Simulation summary

Q: What does PET-OMAD-S (machine-learned potential) give for GaAg<sub>2</sub>BS<sub>4</sub> (space group I-4)?
A: The C<sub>44</sub> is 20.69 GPa, the isotropic Poisson ratio (VRH) is 0.377, the v<sub>L</sub> (polycrystal) is 4.810 km/s, the aggregate shear-wave velocity V<sub>S</sub> is 2.140 km/s and the θ<sub>D</sub> from the mean sound velocity is 273.0 K.

Q: What does PET-OMAD-S (machine-learned potential) give for Ga<sub>2</sub>CaAs<sub>2</sub> (space group R-3m)?
A: The C<sub>44</sub> is 36.20 GPa, the isotropic Poisson ratio (VRH) is 0.232, the v<sub>L</sub> (polycrystal) is 4.720 km/s, the aggregate shear-wave velocity V<sub>S</sub> is 2.787 km/s and the θ<sub>D</sub> from the mean sound velocity is 325.2 K.

Task: estimate the rVV10 result for Sn<sub>2</sub>GeS<sub>3</sub>Se<sub>3</sub> (space group P3m1).
Answer: C<sub>44</sub> 6.86 GPa and isotropic Poisson ratio (VRH) 0.307

Q: What does GGA-PBEsol give for AlGaPdNi (space group F-43m)?
A: The C<sub>44</sub> is 82.09 GPa, the unscreened plasma energy averaged over polarisation directions is 7.533 eV, the direction-averaged resistivity scaling figure of merit (ρ<sub>0λ</sub>) is 7.613 10⁻¹⁶ Ω m² and the isotropic Poisson ratio (VRH) is 0.387.

Q: What does PET-OMAD-S (machine-learned potential) give for LaRh2GaGe (space group I4mm)?
A: The C<sub>44</sub> is 54.65 GPa, the isotropic Poisson ratio (VRH) is 0.312, the v<sub>L</sub> (polycrystal) is 4.447 km/s, the aggregate shear-wave velocity V<sub>S</sub> is 2.322 km/s and the θ<sub>D</sub> from the mean sound velocity is 293.8 K.

Q: What does SevenNet-0 (machine-learned potential) give for IrMn<sub>3</sub>Hf<sub>2</sub> (space group R-3m) (remark: not the ground state; doubtful: it relaxed to a cell whose proportions differ from the given one's by over 8%)?
A: The C<sub>44</sub> is 29.47 GPa, the isotropic Poisson ratio (VRH) is 0.393, the v<sub>L</sub> (polycrystal) is 4.115 km/s, the aggregate shear-wave velocity V<sub>S</sub> is 1.727 km/s and the θ<sub>D</sub> from the mean sound velocity is 237.3 K.

Q: What does PET-OMat-S+D3(BJ) (machine-learned potential) give for Sb<sub>4</sub>Se<sub>4</sub>Br<sub>3</sub>Cl (space group P3m1)?
A: The C<sub>44</sub> is 7.66 GPa, the ω<sub>max</sub>(Γ) of the simulation cell is 216.5 cm^-1, the mixing energy relative to SbSeCl and SbSeBr in the P3m1 structure is 0.693 meV/atom and the isotropic Poisson ratio (VRH) is 0.278.

Q: What does GGA-PBEsol give for Hg3ZnS3Te (space group R3m)?
A: The C<sub>44</sub> is 15.88 GPa, the isotropic Poisson ratio (VRH) is 0.360, the v<sub>L</sub> (polycrystal) is 3.322 km/s, the aggregate shear-wave velocity V<sub>S</sub> is 1.552 km/s and the θ<sub>D</sub> from the mean sound velocity is 176.2 K.